Calculated properties

| Formula | Space group | Functional | Result |
|---|---|---|---|
| C28H28CdCl2N8 | P-1 | r2SCAN+rVV10 | density of states effective mass for electrons 3.6 mₑ; electron effective density of states (Nc) at 300 K 1.7e+20 per cm³; energy distance from the lowest conduction band to the next 0.00 eV; effective mass of a hole (m*_h) 31 mₑ; effective hole mass for density of states calculations 12 mₑ; effective density of states in the valence band at 300 K 1.1e+21 per cm³ |
| RbAg2NbCl8 | #2 | r2SCAN+rVV10 | E_above_hull 90 meV atom⁻¹; energy of cohesion 3.39 eV per atom; ρ 3.44 g/cm3 |
| BiScMoO6 | P-31c | r²SCAN | minimum Mo–O interatomic distance 1.92 Å; minimum Sc–O interatomic distance 2.09 Å; minimum Bi–O interatomic distance 2.37 Å |
| PdPtAgB | #160 | r²SCAN | volume per atom 14.3 Å³ per atom |
| K2U2ZrS6 | #12 | r2SCAN+rVV10 | absolute local spin moment on U including SOC 2.23 Bohr magnetons; absolute local spin moment on Zr including SOC 0.27 Bohr magnetons; net spin magnetic moment including spin–orbit interaction 5.77 μB per formula unit |
| VNICl3 | #2 | r2SCAN+U+rVV10 | heat of formation -0.63 eV per atom |
| MoFeNiIr | #119 | r²SCAN | absolute local spin moment on Mo including SOC 0.28 Bohr magnetons; absolute local spin moment on Fe including SOC 2.85 Bohr magnetons; absolute local spin moment on Ni including SOC 0.18 Bohr magnetons; net spin magnetic moment including spin–orbit interaction 2.70 μB per formula unit |
| Au14ZnSn | #123 | r²SCAN | Fermi-level density of states 0.30 per eV per atom |